First-principles data

We ran r²SCAN+rVV10 on a surface Ir atom (bonded to 9 Ir, and to O of the adsorbate; level with the adsorbate-free surface's top heavy atom) beside intact adsorbed WOCl4 on bare Ir(111) (coverage 0.98 per nm²) (remark: partly dissociated, with a bond stretched by over 18%; at best metastable, as a reacted form is lower) and found that its minimum Ir–Ir bond length is 2.66 Å, its longest Ir–Ir bond is 2.82 Å and its surface–adsorbate Ir–O bond length is 2.08 Å.